r2SCAN gives a neutral Ni vacancy in YNiZnSi2 (I-4m2) (25-atom cell) a density of states within about 0.4 eV of the Fermi level of 0.245 states/eV per atom. MN15-L predicts that substitutional phosphorus on the selenium site (site 4 of 4) in TiMoSe2Te2 (P3m1) (1 out of 12) has a density of states within about 0.4 eV of the Fermi level of 0.448 states/eV per atom. HSE03 predicts that MgRu6As4 (P-6m2) has a density of states within about 0.4 eV of the Fermi level of 0.414 states/eV per atom. rev-vdW-DF2 predicts that substitutional carbon on the nitrogen site in ZrNb2N3 (R32) (4.17% C doping) has a density of states within about 0.4 eV of the Fermi level of 0.344 states/eV per atom.